DFT results

Task: estimate the rev-vdW-DF2 result for the band of the Hf-O stretch of O bonded to Hf and In (mixed with the bend of OH bonded to Si; one mode per cell) at the reacting site after the step In-O-H* + HfCl4 → In-O-HfCl3* + HCl (earlier: InMe3 binds at O-H and loses Me as CH4, then H2O replaces the grafted group's Me with OH, releasing CH4 (twice)) on hydroxylated α-cristobalite SiO₂(101) (single silanols, 4.9 OH/nm²) (cell area 1.6 nm²) (remark: the product may have lower forms).
Answer: average bond length for the stretching mode 1.874 Å